Computed values

formula; space group; system; method; result; experimental value
Cs5Sc12O8N8; P2/m; (001) surface; r²SCAN+rVV10; E_surf 0.07 J m⁻²; -
Sc2Te3; P63/mcm; -; r²SCAN+rVV10; formation enthalpy -1.40 eV per atom; -
RaHfO3; Pm-3m; -; r2SCAN; "rigidity modulus 108 GPa; Young's modulus (Y) 267 GPa"; -
SnTe₂; P3̄m1, #164; -; rev-vdW-DF2; volume 31.3 Å³ per atom; -
CaY₃CuAu₃Si₄; P6₃/mmc, #194; -; r2SCAN; K_0 97 GPa; -
anatase TiO₂; -; -; r2SCAN; "rigidity modulus 62 GPa; Young's modulus (Y) 168 GPa"; "TiO2 (phase not stated): Young's modulus = 282 GPa; TiO2 (rutile, P42/mnm): shear modulus = 113.1 GPa"
Mg₁₆Cd₇SnSe₈S₁₆; P1, #1; -; HSEsol; theoretical electronic band gap 2.16 eV; -
Ca₂(CN₂)F₂(0001) surface; P3̄m1, #164; -; r²SCAN+rVV10; "semilocal ionization energy 5.76 eV; χ (semilocal DFT) 1.30 eV"; -